NbMnRuRh (space group F-43m, No. 216) was studied in r2SCAN, where its Rh 4d electron count per atom (filled states) equals 8.3 and its DOS-weighted average of E − E_F over occupied Rh 4d states equals -3.48 eV.